monoclinic (P21/c) ZrO2 with N on 3.12% of the anion sites and compensating vacancies on 1.56% of the O sites, clamped to the polar phase's (001) plane at 0% biaxial strain, in its own lowest orientation, Zr32O61N2 cell; r²SCAN (remark: not checked against measurements); energy difference from the polar Pca2_1 film, E − E_film(Pca2_1) -48.7 meV per formula unit
GaAl3P4 [P-43m], Pb on Al's site, an ordered alloy; HSE06 (remark: a lower state may be missing; a charge may not be stable; a further charge may be stable; this method missed its lab check); q_min (lowest stable charge state) -1 e
Si–Ge bond cleavage in Si(GeH3)(SiH3)(OH)-GeH3 (a cluster model of SiGe) by HF in aqueous solution, plus 3 explicit H2O, etchant conc. 1 M, proceeding associatively; LC-ωPBE-D3(BJ)/SMD//B3LYP-D4 (remark: this method missed its lab check); ΔG(separated reactants → reactant complex) at 25 °C 17.7 kJ/mol; relative Gibbs energy of intermediate 1 (adduct, 25 °C, separated reactants = 0) 63.8 kJ/mol; Gibbs energy of the Si–Ge cleavage transition state (TS2) at 25 °C measured from the reactants at infinite separation 92.5 kJ/mol; relative Gibbs energy ΔG of INT2 (bond cleaved, incoming group bound to the central atom, 25 °C, separated reactants as zero) 76.4 kJ/mol; ΔG(TS3, 2 H transfers) vs. separated reactants at 25 °C 75.1 kJ/mol; relative free energy of the product complex (PC) at 25 °C, with the sum of the isolated reactants set to zero -62.0 kJ/mol
H-terminated diamond(111), one H per top-layer C atom, etch step (*C)3CH + H2O(g) → (*C)2CH(OH) + *CH (H2O breaking the C-C back bond), lateral cell size: 0.88 nm²; transition-state theory on HSE06-D3(BJ)//r2SCAN+rVV10 with a ωB97M-V cluster correction (remark: r2SCAN+rVV10 missed its lab check on barriers); log10(r/s⁻¹) for barrier crossing per vacant site from the gas at 1 Torr and 25 °C -110.5; log10(r/s⁻¹) for barrier crossing per vacant site from the gas at 1 Torr and 250 °C -61.8; log10(r/s⁻¹) for barrier crossing per vacant site from the gas at 1 Torr and 600 °C -35.7; log10 of the rate constant in s⁻¹ for reaction from the adsorbed state at 25 °C -104.8